We ran r²SCAN-D4//ωB97X-D3(BJ) on the gas-phase ion-pair formation e⁻ + InCl2(dmp) → InCl2⁻ + dmp⁺ (rearranged) + e⁻ (dmp: 3-dimethylaminopropyl) (remark: not checked against measurements) and found that its minimum energy thermochemically required for the reaction at 0 K is 5.18 eV.
We ran r²SCAN-D4//ωB97X-D3(BJ) on the gas-phase dissociative electron attachment e⁻ + ZnEtF → ZnF⁻ + C2H5 (remark: not checked against measurements) and found that its minimum energy thermochemically required for the reaction at 0 K is 0.92 eV.
When the gas-phase dissociative ionization e⁻ + ReO2(OMe) → ReO(OMe)⁺ + O + 2 e⁻ is calculated with CCSD(T)//ωB97X-D3(BJ) (remark: not checked against measurements; some of this molecule's thresholds have a large triples correction), the minimum energy thermochemically required for the reaction at 0 K is 15.01 eV.
We ran CCSD(T)//ωB97X-D3(BJ) on the gas-phase reaction e + ZnCl2 → ZnCl + Cl⁺ + 2e (remark: not checked against measurements) and found that its minimum energy thermochemically required for the reaction at 0 K is 17.38 eV.
When the gas-phase ion-pair formation e⁻ + PH(SiH3) → PH⁻ + SiH3⁺ + e⁻ is calculated with ωB97M-V//ωB97X-D3(BJ) (remark: not checked against measurements), the minimum energy thermochemically required for the reaction at 0 K is 9.84 eV.
We ran CCSD(T)//ωB97X-D3(BJ) on the gas-phase dissociative ionization e⁻ + ZnMe(NCO) → Zn(NCO) + CH3⁺ + 2 e⁻ (remark: not checked against measurements) and found that its minimum energy thermochemically required for the reaction at 0 K is 13.22 eV.
We ran r²SCAN-D4//ωB97X-D3(BJ) on the Cl⁻ + MoO2Br⁺ ion-pair channel of gas-phase MoO2ClBr under electron impact (remark: not checked against measurements) and found that its minimum energy thermochemically required for the reaction at 0 K is 9.89 eV.
When the reaction Pt(PF3)2(g) + e⁻ → Pt(PF3)(g) + PF3⁺(g) + 2e⁻ is calculated with ωB97M-V//ωB97X-D3(BJ) (remark: not checked against measurements), the minimum energy thermochemically required for the reaction at 0 K is 13.21 eV.
When the gas-phase ion-pair formation e⁻ + SnMe2(SiH3) → SnMe2⁺ + SiH3⁻ + e⁻ is calculated with PBE0-D3(BJ)//ωB97X-D3(BJ) (remark: not checked against measurements), the minimum energy thermochemically required for the reaction at 0 K is 7.95 eV.
When the reaction ClO2F(g) + e⁻ → ClO2⁻(g) + F(g) is calculated with B2GP-PLYP-D3(BJ)//ωB97X-D3(BJ) (remark: not checked against measurements), the minimum energy thermochemically required for the reaction at 0 K is -0.03 eV.
We ran B2GP-PLYP-D3(BJ)//ωB97X-D3(BJ) on the gas-phase ion-pair formation e⁻ + iPrNH2 → (CH3)2CNH2⁺ + H⁻ + e⁻ (parent molecule: isopropylamine) (remark: not checked against measurements) and found that its minimum energy thermochemically required for the reaction at 0 K is 8.45 eV.
When the gas-phase DEA channel VO(OH) + e⁻ → VO⁻ + OH is calculated with ωB97M-V//ωB97X-D3(BJ) (remark: not checked against measurements), the minimum energy thermochemically required for the reaction at 0 K is 3.42 eV.
We ran ωB97M-V//ωB97X-D3(BJ) on the gas-phase dissociative electron attachment e⁻ + TaCpCl4 → TaCl4⁻ + Cp (remark: not checked against measurements; a ground state's spin is unsure) and found that its minimum energy thermochemically required for the reaction at 0 K is 0.95 eV.
When the gas-phase dissociative ionization e⁻ + ZnPh → Zn + Ph⁺ + 2 e⁻ is calculated with PBE0-D3(BJ)//ωB97X-D3(BJ) (remark: not checked against measurements), the minimum energy thermochemically required for the reaction at 0 K is 9.31 eV.
When the electron-induced ion-pair dissociation of gaseous YCl3(OH2) into H2O⁺ and YCl3⁻ is calculated with r²SCAN-D4//ωB97X-D3(BJ) (remark: not checked against measurements), the minimum energy thermochemically required for the reaction at 0 K is 11.94 eV.
When the Cl⁻ + SiCl⁺ ion-pair channel of gas-phase SiCl2 under electron impact is calculated with r²SCAN-D4//ωB97X-D3(BJ) (remark: not checked against measurements), the minimum energy thermochemically required for the reaction at 0 K is 8.34 eV.
When the gas-phase dissociative electron attachment e⁻ + SbI3 → SbI2⁻ + I is calculated with PBE0-D3(BJ)//ωB97X-D3(BJ) (remark: not checked against measurements; a ground state's spin is unsure), the minimum energy thermochemically required for the reaction at 0 K is -0.04 eV.
We ran B2GP-PLYP-D3(BJ)//ωB97X-D3(BJ) on the gas-phase ion-pair formation e⁻ + NsBu2 → CH3CH2CHNCH(CH3)CH2CH3⁺ + CH3⁻ + e⁻ (parent molecule: di-sec-butylaminyl radical) (remark: not checked against measurements) and found that its minimum energy thermochemically required for the reaction at 0 K is 9.11 eV.
When the gas-phase dissociative ionization e⁻ + ZnMe(NHtBu) → ZnMe + NHtBu⁺ (rearranged) + 2 e⁻ is calculated with ωB97M-V//ωB97X-D3(BJ) (remark: not checked against measurements), the minimum energy thermochemically required for the reaction at 0 K is 8.29 eV.
When the gas-phase dissociative electron attachment e⁻ + SbH2Ph → SbH2 + Ph⁻ is calculated with CCSD(T)//ωB97X-D3(BJ) (remark: not checked against measurements), the minimum energy thermochemically required for the reaction at 0 K is 1.70 eV.
We ran PBE0-D3(BJ)//ωB97X-D3(BJ) on the gas-phase DI channel e⁻ + IrH2F → 2e⁻ + IrH2⁺ + F (remark: not checked against measurements) and found that its minimum energy thermochemically required for the reaction at 0 K is 12.70 eV.
We ran ωB97M-V//ωB97X-D3(BJ) on the gas-phase dissociative electron attachment e⁻ + n-C5H12 → CH3CH2CHCH2CH3⁻ + H (parent molecule: pentane) (remark: not checked against measurements) and found that its minimum energy thermochemically required for the reaction at 0 K is 4.23 eV.
We ran r²SCAN-D4//ωB97X-D3(BJ) on the gas-phase dissociative electron attachment e⁻ + RuH2(PF3)4 → RuH2(PF3)3⁻ + PF3 (remark: not checked against measurements) and found that its minimum energy thermochemically required for the reaction at 0 K is -0.37 eV.
When the gas-phase ion-pair formation e⁻ + Mo(allyl)2 → Mo(allyl)⁺ + allyl⁻ + e⁻ is calculated with ωB97M-V//ωB97X-D3(BJ) (remark: not checked against measurements; a ground state's spin is unsure), the minimum energy thermochemically required for the reaction at 0 K is 8.60 eV.
When the I⁻ + MoCl3⁺ ion-pair channel of gas-phase MoCl3I under electron impact is calculated with B2GP-PLYP-D3(BJ)//ωB97X-D3(BJ) (remark: not checked against measurements), the minimum energy thermochemically required for the reaction at 0 K is 8.31 eV.
When the gas-phase dissociative ionization e⁻ + CpH → Cp + H⁺ + 2 e⁻ (parent molecule: cyclopentadiene) is calculated with PBE0-D3(BJ)//ωB97X-D3(BJ), the minimum energy thermochemically required for the reaction at 0 K is 16.95 eV.
When the gas-phase ion-pair formation e⁻ + BF3(thf) → BF3⁻ + THF⁺ + e⁻ (thf: tetrahydrofuran) is calculated with PBE0-D3(BJ)//ωB97X-D3(BJ) (remark: not checked against measurements), the minimum energy thermochemically required for the reaction at 0 K is 10.17 eV.
We ran ωB97M-V//ωB97X-D3(BJ) on the gas-phase dissociative electron attachment e⁻ + Mo(SiMe3)F5 → MoF5 + SiMe3⁻ (remark: not checked against measurements; the neutral has a lower form) and found that its minimum energy thermochemically required for the reaction at 0 K is 0.65 eV.
When electron-impact dissociative attachment of SiH2=NH gas producing SiH2N + H⁻ (parent molecule: silanimine) is calculated with CCSD(T)//ωB97X-D3(BJ) (remark: not checked against measurements), the minimum energy thermochemically required for the reaction at 0 K is 3.90 eV.
We ran PBE0-D3(BJ)//ωB97X-D3(BJ) on the gas-phase dissociative ionization e⁻ + GaMe(NH2)2 → GaMe(NH2) + NH2⁺ + 2 e⁻ (remark: not checked against measurements) and found that its minimum energy thermochemically required for the reaction at 0 K is 14.84 eV.
We ran ωB97M-V//ωB97X-D3(BJ) on the CF3C(O)CF2 + F⁻ channel of DEA to gaseous (CF3)2CO (parent molecule: hexafluoroacetone) (remark: not checked against measurements) and found that its minimum energy thermochemically required for the reaction at 0 K is 1.38 eV.
We ran ωB97M-V//ωB97X-D3(BJ) on the gas-phase DI channel e⁻ + TiCl2(OH)2 → 2e⁻ + TiCl(OH)2⁺ + Cl (remark: not checked against measurements) and found that its minimum energy thermochemically required for the reaction at 0 K is 11.96 eV.